According to PBE, Ti2SiGe (Pmmm) (-0.75% biaxial strain in the (001) plane) (remark: doubtful) has an energy relative to the unstrained cell of 1.378 meV/atom.
At the PBE+D3(BJ) level, a sheet of Al2SeS shows an electron affinity of 3.95 eV.